formula & case & theory & remark & ΔE vs. F(ads) [eV] \\
\hline
interstitial F atom beneath the θ-CuAl$_2$(001) surface with Al termination & F coverage of 1.4 atoms/nm², most favorable site 2.15 to 5 Å beneath the surface & BEEF-vdW on rescaled rev-vdW-DF2 geometries & the same calculation in rev-vdW-DF2 missed its lab check on pure metals; reference state: not fully relaxed & 1.49 \\
subsurface F interstitial in Mo(111) & least tightly bound of 5 adsorbed F per cell (9.7 per nm²), incorporated at its most favorable site up to 2.15 Å into the slab, with the others kept on the surface & BEEF-vdW on rescaled rev-vdW-DF2 geometries & the same calculation in rev-vdW-DF2 missed its lab check on pure metals; metastable, as a structure with another adatom moved lies lower & 4.83 \\
subsurface fluorine occupying an interstitial position in Sc-terminated ScSi(010) & axes c < a < b, the most weakly bound atom of an adsorbed layer of 10.3 F atoms/nm² (6 per cell), with the others left on the surface, most stable site up to 2.15 Å deep & RPBE on rescaled rev-vdW-DF2 geometries & the same calculation in rev-vdW-DF2 missed its lab check on pure metals; metastable, as a structure with another adatom moved lies lower & 1.03 \\
interstitial F beneath the Al-terminated (110) surface of γ-TiAl & indices of the four-atom cell, the most weakly bound atom of an adsorbed layer of 4.4 F atoms/nm² (3 per cell), with the others left on the surface, most stable site up to 2.15 Å deep & RPBE on rescaled rev-vdW-DF2 geometries & the same calculation in rev-vdW-DF2 missed its lab check on pure metals & 2.62 \\